DFT-r2SCAN gives Ca2Au3GaAl4 (space group P-4m2) an occupation n_3p per Al atom of 2.5 and a barycentre of the filled part of the Al 3p band referenced to the Fermi energy of -3.21 eV.
r²SCAN+rVV10 predicts that C11H14N4O9 (space group P21) has an occupation n_2p per C atom of 2.6, a band center ε_2p − E_VBM of occupied C states of -4.80 eV, an occupation n_1s per H atom of 0.6, a band center ε_1s − E_VBM of occupied H states of -5.52 eV, an occupation n_2p per O atom of 4.5 and a band center ε_2p − E_VBM of occupied O states of -3.50 eV.
DFT-r2SCAN predicts that Pd3SnTe (space group Pmc21) has an occupation n_4d per Pd atom of 9.3, a barycentre of the filled part of the Pd 4d band referenced to the Fermi energy of -3.25 eV, an occupation n_5s per Sn atom of 1.4, a barycentre of the filled part of the Sn 5s band referenced to the Fermi energy of -7.97 eV, an occupation n_5p per Sn atom of 2.5 and a barycentre of the filled part of the Sn 5p band referenced to the Fermi energy of -4.06 eV.
DFT-r2SCAN gives CoPtSc2 (space group P4/mmm) an occupation n_3d per Sc atom of 1.9, a barycentre of the filled part of the Sc 3d band referenced to the Fermi energy of -2.36 eV, an occupation n_3d per Co atom of 7.8, a barycentre of the filled part of the Co 3d band referenced to the Fermi energy of -1.97 eV, an occupation n_5d per Pt atom of 9.0 and a barycentre of the filled part of the Pt 5d band referenced to the Fermi energy of -4.02 eV.